Q: What does r²SCAN give for an In atom (bonded to 5 O; 3.14 Å from the defect) at an O vacancy with one H 2.5 Å away (charge -1; as H on metal; the missing O was bonded to 4 In; the metals nearest to the vacant site are In at 1.9 Å, In at 2.0 Å, In at 2.0 Å, In at 2.4 Å and In at 3.7 Å) in amorphous multicomponent oxide with In, Ga and Zn cations in a mole ratio of 4:1:1 (remark: such values missed their lab check, which had only other elements; a learned potential made the glass; the structure isn't a minimum in HSE06; it may ionize in a larger cell; metals trap two of the electrons, and in HSE06 such forms are almost never as stable as charge +1; includes a lasting rearrangement of the glass)?
A: The quadrupole coupling C_Q of ¹¹⁵In is 235 MHz and the field-gradient asymmetry η is 0.42.

Task: estimate the rev-vdW-DF2//r²SCAN+rVV10 result for the reaction Cl* + H* → HCl(g) (recombinative desorption) at two bonded surface atoms (C-Cl and C-H) on otherwise H-terminated diamond (110) surface (1.07 nm² cell) (remark: r2SCAN+rVV10 missed its lab check on barriers; a higher saddle may lie on the way; the saddle may be that of another motion).
Answer: activation barrier 2.25 eV, reverse barrier (from the adsorbed products) 0.09 eV and overall barrier (largest rise from any state to a later one, desorption included) 2.35 eV

Task: estimate the PBEsol on HSE06 geometries result for substitutional Os on the Hf site (Os_Hf) in monoclinic HfO2 in P21/c, monoclinic (charge -1, spin 1/2, about C1 symmetry, nucleus: Hf with 7 O at 2.03 to 2.26 Å, 3.33 Å from the atom with the most spin).
Answer: net spin on the atom (in its Voronoi cell) 0.002 electrons

Q: What does RPBE//rev-vdW-DF2 give for the reaction Rh(C2H4)2(Cp)* + H* → Rh(C2H4)2* + CpH* on Rh(111) precovered with 12.7 H per nm² (1.57 nm² cell) (remark: the barrier may be too high, as the path starts above the reactants' lowest state; only an estimate, as no saddle converged)?
A: The activation barrier from the separately adsorbed reactants is 2.01 eV.

Task: estimate the harmonic transition-state theory on rev-vdW-DF2 result for HCOOH(ads) → HCO(ads) + OH(ads) on I-covered Mo(321), initial I coverage 5.4 atoms nm⁻² (1.11 nm² cell) (remark: this method missed its lab check on clean surfaces' barriers; the layer rearranges into a higher form than its reference, and a lower one may exist).
Answer: log10 of the forward rate constant in s⁻¹ (200 °C) 9.2, log10 of the forward rate constant in s⁻¹ (300 °C) 9.9, log10 of the forward rate constant in s⁻¹ (400 °C) 10.4 and log10 of the backward rate constant in s⁻¹ (300 °C, per site at unit coverages) -3.8

Task: estimate the r²SCAN+rVV10 result for a pseudomorphic Nb overlayer on clean cubic TaN(100) (remark: this method missed its lab check on wetting; includes a change of the substrate itself; a soft, vacancy-free slab, unlike the real crystal).
Answer: energy per atom to add monolayer 3 from the unstrained bulk metal -0.04 eV

Task: estimate the HSE result for substitutional Pt on the Mg site (Pt_Mg) in periclase (MgO) (charge +1, spin 1/2, about D4h symmetry, nucleus: Mg with 6 O at 2.07 to 2.15 Å, 3.01 Å from the atom with the most spin, mean of 8 alike) (remark: the isotropic part lacks core polarization).
Answer: principal ²⁵Mg hyperfine value (smallest in size) 0.42 MHz, principal ²⁵Mg hyperfine value (middle in size) 0.72 MHz and principal ²⁵Mg hyperfine value (largest in size) 0.81 MHz

Task: estimate the GGA-PBEsol result for a single tantalum adatom supported on monolayer ZrS2 in the 1T phase (remark: the same calculation in r2SCAN+rVV10 missed its lab check on barriers).
Answer: hopping diffusion barrier in the easiest direction 1.022 eV

Task: estimate the r²SCAN+rVV10 result for a gain peak (mostly the antisymmetric C-H stretch of CH3 bonded to C) in the infrared difference spectrum (after less before, reacting groups only, field normal to the surface, 20 cm-1 line width) of the step O-H* + Ru(EtCp)(dmpd) → O-Ru(dmpd)* + EtCpH (dmpd = 2,4-dimethylpentadienyl) on α-cristobalite SiO2(101) with 4.9 single silanols per nm² (1.6 nm² cell) (remark: such values missed their lab check in r2SCAN+rVV10; the product may have lower forms).
Answer: harmonic wavenumber 3078 cm-1

Q: What does r²SCAN+rVV10 + harmonic transition-state theory on rescaled rev-vdW-DF2 geometries and vibrations give for oxygen ingress at the Ni/Si-terminated (010) face of NiSi (axes b < a < c, the most weakly bound atom of an adsorbed layer of 10.4 O atoms/nm² (6 per cell), with the others left on the surface, from its most stable site on the surface to that up to 2.15 Å deep) (remark: not checked against measurements; a whole plane shifted sideways, so it may depend on the slab's size)?
A: The log10 of the rate constant in s⁻¹ (200 °C) is -14.7, the log10 of the rate constant in s⁻¹ (300 °C) is -9.8 and the log10 of the rate constant in s⁻¹ (400 °C) is -6.4.

Q: What does r²SCAN on r²SCAN+rVV10 geometries give for a W atom (in Cl5W; bonded to 5 Cl, and to O of the surface) of reacted WCl6 (split into Cl5W (on O and Zr) and Cl (on Zr)) on pristine monoclinic ZrO2(-111) (coverage 0.75 per nm²) (remark: other products may be lower; less sure, as electrons probably drifted into a level that the hole pulls down)?
A: The Bader charge of W (with the core hole, counting its charge) is 2.23 e and the adsorbate's gain of Bader electrons with the core hole (which overstates the charge transfer) is 0.57.

Q: What does RPBE//rev-vdW-DF2 give for Al(Me-amd)I adsorbed on Al-terminated NiAl(100) (Me-amd: N,N'-dimethylacetamidinate) (remark: the same calculation in rev-vdW-DF2 missed its lab check; some starts fell apart, so it may be short-lived)?
A: The formation energy (against Al(s), CH4(g), NH3(g), HI(g) and H2(g)) is 2.00 eV.

Q: What does r²SCAN give for mode I cleavage on (101) in IrSi in Pnma, orthorhombic (MnP-type structure, axes b < a < c, cut between atomic planes 0.98 Å apart, with Si outermost on both sides)?
A: The rigid separation energy (at a rigid opening of 0.15 Å) is 0.181 J/m², the rigid separation energy (at a rigid opening of 0.3 Å) is 0.598 J/m², the rigid separation energy (at a rigid opening of 0.45 Å) is 1.119 J/m², the rigid separation energy (at a rigid opening of 0.51 Å) is 1.338 J/m², the rigid separation energy (at a rigid opening of 0.6 Å) is 1.666 J/m² and the rigid separation energy (at a rigid opening of 0.8 Å) is 2.357 J/m².

Q: What does r²SCAN give for a near-interface N dangling-bond defect (N bonded to two Si) with additional F in Si3N4/Si(001) (4.1 Å into the amorphous Si3N4 from interface 2) (remark: one site in one model; the site was built around H, so may be tight; a lower structure may be missing; not checked against measurements)?
A: The passivation reaction energy (negative if exothermic) exchanging atoms with F2 molecules (Fermi level at mid-gap of Si) is 0.02 eV and the passivation reaction energy (negative if exothermic) from HF, releasing 1/2 H2 (Fermi level at mid-gap of Si) is 2.83 eV.

Task: estimate the r²SCAN+rVV10 on rev-vdW-DF2 geometries result for an ordered monolayer of C6H6O (R-OH → RO* + ½ H2, R = phenyl) on adsorbate-free Ni(111) surface (3.21 molecules per nm², 1 per cell) (remark: this kind of calculation missed its lab check; such changes were mostly too negative).
Answer: change in work function on coating -1.42 eV

Q: What does harmonic transition-state theory on RPBE//rev-vdW-DF2 give for HI* → H* + I* on Si-terminated tetragonal WSi2(112) with 4.8 preadsorbed Cl atoms per nm² (1.24 nm² cell) (remark: any barrier to entering the layer is left out)?
A: The log10 of the reaction probability per collision from the gas (300 °C, if the layer doesn't block it) is -11.0.

Q: What does ωB97M-V/SMD//B3LYP-D4 give for the first transition state in the aqueous oxidation of the Ge-Ge bond of GeH(OH)2-GeH3 (a cluster model of germanium) by H2O2 with HCl (3 further explicit waters, etchant at 1 mol/L, its parts already together, multistep oxidation; at this point: Ge-O forms and 2 H transfers)?
A: The Ge-Ge Wiberg bond order (bond to the leaving group) is 0.94, the intrinsic atomic orbital charge on the central Ge is 1.00 e, the intrinsic atomic orbital charge on the leaving Ge is 0.28 e and the Ge-O Wiberg bond order (forming bond) is 0.46.

Task: estimate the LDA result for zinc blende ZnO doped with Hf on 2.08% of cation sites, charge-compensated by cation vacancies on 2.08% of cation sites (stress-free, one quasi-random Zn46HfO48 cell) (remark: the same calculation in HSE06 missed its lab check).
Answer: calculated band gap (counting any defect levels) 0.67 eV

Task: estimate the r²SCAN+rVV10 on r²SCAN geometries result for an extra Ga atom in amorphous Ta3N5 (charge +3, mean over cells) (remark: not checked against measurements; a learned potential made the glass; a lower path may be missing).
Answer: barrier to migrate 10 Å from its lowest site 3.46 eV

Q: What does rev-vdW-DF2 give for atomic O adsorbed on Al-terminated γ-TiAl(110) precovered with 17.5 Al per nm² (1.37 nm² cell) (remark: this method missed its lab check on clean surfaces)?
A: The formation energy (against H2O(g) and H2(g)) is -1.86 eV and the change in adsorption energy from the clean surface (positive if weaker) is 0.20 eV.

Task: estimate the r²SCAN ΔSCF on r²SCAN+rVV10 geometries result for a surface Al atom (bonded to H and 3 N; 0.1 Å above the adsorbate-free surface's top heavy atom; one of 2 alike) beside reacted Si2H6 (split into H4Si2 (on N) and 2 × H (on Al)) on pristine AlN(10-10) (coverage 1.08 per nm²) (remark: its lab check passed, but had no case like this; its calibration, in a metal, may not carry over; other products may be lower).
Answer: core-level Al 2p3/2 binding energy (from the vacuum level of the adsorbate-free surface, calibrated to one measured line) 77.87 eV

Task: estimate the HSE06-D3(BJ)//r²SCAN+rVV10 result for the reaction B(C2H5)3(g) → B(C2H5)2* + C2H5* (dissociative adsorption; B(C2H5)2 goes to the In adatom and C2H5 to the In rest atom) at an adatom and the nearest rest atom (bare In and bare In) on clean InN(0001)-2×2 with In adatoms (1.30 nm² cell) (remark: r2SCAN+rVV10 missed its lab check on barriers; the path was followed in a higher electronic state).
Answer: transition-state energy (relative to the separated reactants) 0.18 eV and reverse barrier 0.35 eV

Q: What does r²SCAN give for an O atom (bonded to 1 In and 2 Ga; 3.00 Å from the defect) at an O vacancy holding two H (charge 0; as two H on metals; the missing O was bonded to 1 Ga and 3 Zn; nearest metals Zn at 1.9 Å, Zn at 2.0 Å, Zn at 2.5 Å, Ga at 3.2 Å and Zn at 3.3 Å) in amorphous multicomponent oxide with In, Ga and Zn cations in a mole ratio of 2:1:3 (remark: such values missed their lab check; a learned potential made the glass)?
A: The quadrupole coupling C_Q of ¹⁷O is 5.27 MHz and the field-gradient asymmetry η is 0.39.

Task: estimate the HSE06 ΔSCF on r²SCAN geometries result for substitutional Ca on the La site (Ca_La) in rhombohedral LaAlO3 (charge -1, atom: Al with 6 O at 1.89 to 1.92 Å, 3.3 Å from the defect) (remark: such values missed their lab check, which had only other elements).
Answer: core-level Al 2p binding-energy shift (relative to the perfect crystal) -0.13 eV